short-circuited IrO₂(100)/HfO₂(001)/IrO₂(100) capacitor with O-terminated electrodes and monoclinic P21/c HfO₂, 8 cation planes thick, clamped to the polar phase's lattice, twofold axis a along the polar phase's long axis, rutile IrO2 strained to fit the film, abrupt single-domain model | r2SCAN+rVV10 (remark: not checked against measurements; the electrode is strained by up to 5.1%; an electrode reconstructed; the reference film became distorted at an interface) | excess energy over the otherwise identical capacitor with a polar film 0 meV per formula unit | energy relative to the polar capacitor attributable to the two interfaces plus the field 0.39 J/m2